[RPBE] LiScS2 in R-3m, O substituting for S, 1 in 26: theoretical largest spacing between adjacent energy levels near the Fermi level = 1.590 eV, theoretical E_gap (HOMO-LUMO) = 1.590 eV
[HSE03] copper zinc oxide (CuZnO2), (110)-cut slab, about 8 Å thick ({110} on the underlying tetragonal axes), with Mg for the outermost Cu: largest local magnetic moment (spin contribution) = 0.702 μ_B